{"formula": "rhombohedral Cs4Sb2Br3Cl9", "sg": "R3m", "xc": "HSEsol", "magnetic moment [μB/atom]": 0.06}
{"formula": "orthorhombic CsRbSr2Br6", "sg": "Immm", "xc": "r2SCAN", "magnetic moment [μB/atom]": 0.00}
{"formula": "hexagonal ThFe2Co3", "sg": "P6/mmm", "xc": "r2SCAN", "magnetic moment [μB/atom]": 1.54}
{"formula": "monoclinic Gd2CuMnO6", "sg": "P21/c", "xc": "PBE", "magnetic moment [μB/atom]": 1.20}
{"formula": "Y3Ni11B4", "sg": "P6/mmm", "xc": "r2SCAN", "magnetic moment [μB/atom]": 0.00}
{"formula": "half-Heusler ZrPtPb", "xc": "r2SCAN", "magnetic moment [μB/atom]": 0.00}
{"formula": "tetragonal Mg9S8F2", "sg": "P-4m2", "xc": "PBE", "magnetic moment [μB/atom]": 0.00}
{"formula": "monoclinic La2ZrS5", "sg": "C2/c", "xc": "r2SCAN", "magnetic moment [μB/atom]": 0.00}
{"formula": "monoclinic Y2BrCl5", "sg": "Pm", "xc": "r²SCAN+rVV10", "magnetic moment [μB/atom]": 0.00}
{"formula": "cubic Cd3BeS4", "sg": "P-43m", "xc": "r²SCANh", "magnetic moment [μB/atom]": 0.00}
{"formula": "monoclinic S2F2", "sg": "C2", "xc": "r²SCAN+D4", "magnetic moment [μB/atom]": 0.00}
{"formula": "rhombohedral Ti2Be2CN2", "sg": "R-3m", "xc": "r²SCAN+rVV10", "magnetic moment [μB/atom]": 0.00}
{"formula": "Li3Ba2NbN4", "sg": "C2/c", "xc": "r2SCAN", "magnetic moment [μB/atom]": 0.00}
{"formula": "rhombohedral Pb2MnHfO6", "sg": "R3", "xc": "r2SCAN", "magnetic moment [μB/atom]": 0.00}
{"formula": "orthorhombic Na2La2SnGe", "sg": "Pmm2", "xc": "r2SCAN", "magnetic moment [μB/atom]": 0.00}
{"formula": "C15 NpNi2", "xc": "r2SCAN", "magnetic moment [μB/atom]": 0.00, "observed": "saturation moment per atom 0.333 μB (cubic Laves phase (MgCu2 type), magnetization)"}
{"formula": "tetragonal BaPbI2F2", "sg": "P4/nmm", "xc": "HSE06+D3", "magnetic moment [μB/atom]": 0.00}
{"formula": "cubic K2NiI6", "sg": "Fm-3m", "xc": "r²SCAN+rVV10", "magnetic moment [μB/atom]": 0.03}
{"formula": "orthorhombic TbPtGe2", "sg": "Immm", "xc": "PBE", "remark": "4f moments left out", "magnetic moment [μB/atom]": 0.00}
{"formula": "orthorhombic Mn3Sb2As", "sg": "Cmcm", "xc": "r2SCAN", "magnetic moment [μB/atom]": 1.85}
{"formula": "P4O8", "sg": "C2/c", "xc": "r²SCAN+rVV10", "magnetic moment [μB/atom]": 0.00}
{"formula": "orthorhombic LaAuIn", "sg": "Pnma", "xc": "r2SCAN", "magnetic moment [μB/atom]": 0.00}
{"formula": "Rb2NiO2", "sg": "I4/mmm", "xc": "r²SCAN+rVV10", "magnetic moment [μB/atom]": 0.00}
{"formula": "rhombohedral FeAlBr6", "sg": "R3", "xc": "r²SCAN+rVV10", "magnetic moment [μB/atom]": 0.00}
{"formula": "cubic LaNiBe12", "sg": "Fm-3c", "xc": "r²SCAN+rVV10", "magnetic moment [μB/atom]": 0.00}
{"formula": "MnAu2", "sg": "I4/mmm", "xc": "r2SCAN", "magnetic moment [μB/atom]": 1.40, "observed": "saturation moment per atom 1.13 μB (tetragonal, in a saturating field, field-induced ferromagnetic state, fields up to 300 kOe, pulsed-field magnetization)"}
{"formula": "Tm3InN", "sg": "Pm-3m", "xc": "PBE", "remark": "4f moments left out", "magnetic moment [μB/atom]": 0.00}
{"formula": "SrSn2", "sg": "Fd-3m", "xc": "PBE", "magnetic moment [μB/atom]": 0.00}
{"formula": "GdPd7Be", "sg": "F-43m", "xc": "r2SCAN", "remark": "the magnetic order is undecided", "magnetic moment [μB/atom]": 0.79}
{"formula": "Fe5GeTe2", "sg": "I4/mmm", "xc": "r²SCAN+rVV10", "magnetic moment [μB/atom]": 1.62}
{"formula": "K2Mn2(SO4)3", "sg": "P213", "xc": "r²SCAN+U+rVV10", "magnetic moment [μB/atom]": 0.00}
{"formula": "trigonal BaSn2", "sg": "P-3m1", "xc": "r2SCAN", "magnetic moment [μB/atom]": 0.00}